First-principles data

Compound	Symmetry	Case	Method	Bulk modulus [GPa]
tetragonal MnCu₄S₅	I-4, #82	-	MACE-MPA-0 (machine-learned potential)	71
Zr6WPd	I4/mmm	on the lattice of Nb6WPd	SevenNet-0 (machine-learned potential)	214
cubic TiCu₃	Pm-3m, #221	-	PBEsol	144
tetragonal Cu₂AgSb	P4/mmm, #123	-	HSE06	98
Au2PbGa2	P63/mmc	-	PBEsol	80
tetragonal Sr₂Au₂Bi	P4/mbm, #127	-	MACE-MPA-0 (machine-learned potential)	38
InTlF6	R-3	-	r2SCAN	26
orthorhombic RhNiCu₂Al₄	Immm, #71	-	PBEsol	161
tetragonal AgRuNi₂C	P4/mmm, #123	on the lattice of MgRuNi2C	PBEsol	252
monoclinic NbNi₅	C2/m, #12	-	PET-OMat-S (machine-learned potential)	197
rhombohedral Ca₂BiI	R-3m, #166	-	PBEsol	26
triclinic Ge₂₀H₄₆N₂O₂Zn₂	P-1, #2	-	rVV10	9